Calculated properties

| Crystal | Space group | Method | Result |
|---|---|---|---|
| AcAlIO6 | P312 | HSE06 | calculated band gap 0.47 eV |
| YSc2As | Cmcm | r2SCAN | ρ × λ (worst axis) 79.4 ×10⁻¹⁶ Ω m² |
| Cs3Pb2Cl9 | P-3m1 | r2SCAN+rVV10 | absorptance averaged over the solar spectrum in the opaque limit 82 %; T_lum (film thickness 10 nm) 84 %; width of the energy range where the principal components of Re ε differ in sign 0.00 eV; mean interband ε″ (800–2500 nm) 4.5 |
| Sr7V4Te12O41 | P-1 | r2SCAN | O 2p electron count per atom (filled states) 5.0; occupied O 2p band center relative to the valence band maximum -2.31 eV |
| CaCrSi2O6 | Pbca | r2SCAN+U | c-axis hole effective mass 17 m_0; a-axis hole effective mass 44 m_0 |
| Zr12TiIn3 | P4/mmm | r2SCAN | minimum zirconium–titanium bond distance d_min 3.12 Å; closest Zr–Zr contact distance 3.12 Å; minimum zirconium–indium bond distance d_min 3.15 Å |
| Ca2NiPtO6 | C2/m | r2SCAN+U | DOS at EF 0.44 per eV per atom |
| C8H16MnN8O6 | P21/c | r2SCAN+rVV10 | minimum oxygen–hydrogen bond distance d_min 0.97 Å; minimum carbon–hydrogen bond distance d_min 1.08 Å; closest N–N contact distance 1.31 Å; minimum carbon–nitrogen bond distance d_min 1.34 Å; closest C–C contact distance 1.38 Å; minimum manganese–oxygen bond distance d_min 2.13 Å |